amorphous InGaZnO4, Zn atom (bonded to 5 O; 3.47 Å from the defect) at interstitial H (charge -1; as a hydroxyl; nearest metals Zn at 2.5 Å, Zn at 2.6 Å, In at 2.6 Å, In at 2.8 Å and Ga at 2.9 Å) by r2SCAN (remark: such values missed their lab check; a learned potential made the glass; metals trap two of the electrons, and in HSE06 such forms are almost never as stable as charge +1; includes a lasting rearrangement of the glass) → ⁶⁷Zn quadrupolar coupling constant C_Q 18.0 MHz, EFG asymmetry parameter η 0.67
amorphous In-Ga-Zn-O (In:Ga:Zn = 1:3:6), Zn atom (bonded to 3 O and 1 H; to 4 O without the defect; 1.82 Å from the defect) at an O vacancy holding one H (charge +1; as H on metal; the missing O was bonded to 1 In, 2 Ga and 1 Zn; nearest metals Ga at 1.8 Å, Zn at 1.9 Å, In at 2.6 Å, Ga at 2.9 Å and Ga at 3.3 Å) by r2SCAN (remark: such values missed their lab check; a learned potential made the glass; includes a lasting rearrangement of the glass) → ⁶⁷Zn quadrupolar coupling constant C_Q 23.0 MHz, EFG asymmetry parameter η 0.36
amorphous Ga-Zn oxide (Ga:Zn = 1:5), Zn atom (bonded to 4 O at 1.88 to 2.23 Å), defect-free, quenched sample 2 by HSE06 on r2SCAN geometries (remark: such values missed their lab check; a learned potential made the glass) → ⁶⁷Zn quadrupolar coupling constant C_Q -31.9 MHz
amorphous In-Ga-Zn-O (In:Ga:Zn = 2:1:1), Zn atom (bonded to 5 O at 1.95 to 2.44 Å), defect-free, quenched sample 6 by HSE06 on r2SCAN geometries (remark: such values missed their lab check; a learned potential made the glass) → ⁶⁷Zn quadrupolar coupling constant C_Q -18.8 MHz
amorphous In-Ga-Zn-O (In:Ga:Zn = 1:2:1), Zn atom (bonded to 4 O at 1.89 to 2.10 Å), defect-free, quenched sample 2 by LAK on r2SCAN geometries (remark: such values missed their lab check; a learned potential made the glass) → ⁶⁷Zn quadrupolar coupling constant C_Q 23.0 MHz
gallium zinc oxide (amorphous, 1 Ga per 1 Zn), Zn atom (bonded to 4 O; 3.74 Å from the defect) at interstitial H (charge -1; as H on metal; nearest metals Ga at 1.6 Å, Zn at 2.4 Å, Ga at 3.0 Å, Ga at 3.2 Å and Zn at 3.3 Å) by HSE06 on r2SCAN geometries (remark: such values missed their lab check; a learned potential made the glass; usually not the lowest form at this charge) → ⁶⁷Zn quadrupolar coupling constant C_Q 25.7 MHz
amorphous In-Ga-Zn oxide (In:Ga:Zn = 1:3:2), Zn atom (bonded to 5 O at 1.95 to 2.26 Å), defect-free, quenched sample 3 by HSE06 on r2SCAN geometries (remark: such values missed their lab check; a learned potential made the glass) → ⁶⁷Zn quadrupolar coupling constant C_Q 19.2 MHz
indium zinc oxide (amorphous, 1 In per 3 Zn), Zn atom (bonded to 4 O; 3.41 Å from the defect) at an O vacancy holding two H (charge +2; as one H on metal and a hydroxyl; the missing O was bonded to 2 In and 2 Zn; nearest metals Zn at 1.8 Å, Zn at 2.3 Å, In at 2.5 Å, In at 2.6 Å and Zn at 2.8 Å) by r2SCAN (remark: such values missed their lab check; a learned potential made the glass) → ⁶⁷Zn quadrupolar coupling constant C_Q 35.5 MHz, EFG asymmetry parameter η 0.63
amorphous In-Ga-Zn-O (In:Ga:Zn = 1:1:4), Zn atom (bonded to 4 O; 3.65 Å from the defect) at interstitial H (charge -1; as H on metal; nearest metals In at 1.8 Å, In at 2.0 Å, Zn at 3.0 Å, Zn at 3.0 Å and Zn at 3.2 Å) by r2SCAN (remark: such values missed their lab check; a learned potential made the glass; usually not the lowest form at this charge; includes a lasting rearrangement of the glass) → ⁶⁷Zn quadrupolar coupling constant C_Q -23.6 MHz, EFG asymmetry parameter η 0.85
amorphous In-Ga-Zn-O (In:Ga:Zn = 2:1:2), Zn atom (with a share of the trapped electrons; neighbours O at 1.94, 2.00 and 2.04 Å; nearest metal Zn at 2.46 Å; 4.22 Å from the defect) at interstitial H (charge -1; as a hydroxyl; nearest metals Ga at 2.4 Å, Zn at 2.4 Å, Zn at 2.6 Å, Zn at 2.7 Å and Zn at 2.9 Å) by r2SCAN (remark: such values missed their lab check; a learned potential made the glass; metals trap two of the electrons, and in HSE06 such forms are almost never as stable as charge +1; includes a lasting rearrangement of the glass) → ⁶⁷Zn quadrupolar coupling constant C_Q -14.1 MHz, EFG asymmetry parameter η 0.73
amorphous In-Ga-Zn-O (In:Ga:Zn = 4:2:3), Zn atom (bonded to 4 O at 1.90 to 2.00 Å), defect-free, quenched sample 1 by r2SCAN with semicore states (remark: such values missed their lab check; a learned potential made the glass) → ⁶⁷Zn quadrupolar coupling constant C_Q 25.9 MHz
indium zinc oxide (amorphous, 2 In per 1 Zn), Zn atom (bonded to 4 O at 1.97 to 2.07 Å), defect-free, quenched sample 2 by r2SCAN with semicore states (remark: such values missed their lab check; a learned potential made the glass) → ⁶⁷Zn quadrupolar coupling constant C_Q -18.8 MHz